H at the Ru(0001)/N-terminated WC-type TaN(0001) coincidence interface, interfacial solute density of one atom per 1.01 nm², 16:13 surface cells in coincidence at 13.9°, TaN side strained by 2.2% and 2.2%
functional: RPBE
remark: not checked against measurements; an idealized interface, with no sites tried inside the TaN
energy change on moving the solute from an interstitial site in bulk Ru to the most stable segregation site: 0.03 eV

O atom at the [1-210]-axis symmetric tilt grain boundary on the (10-11) plane of hcp Ru, solute in its most stable interstitial site, area per solute 0.66 nm²
functional: r²SCAN
remark: this method missed its lab check
segregation energy from interstitial solution in bulk ruthenium (negative when the solute is bound): -0.85 eV

N segregated to the coincidence interface between Ru(0001) and TiN(001), substituting for Ru 1.4 Å from the interface plane, one solute atom per 1.01 nm², matched at 16:11 surface cells, rotated by 4.3°, TiN strained by 3.1% and -0.2%
functional: r²SCAN
remark: not checked against measurements; an idealized interface, with no sites tried inside the TiN
segregation energy from interstitial solution in bulk ruthenium (negative when the solute is bound): -0.88 eV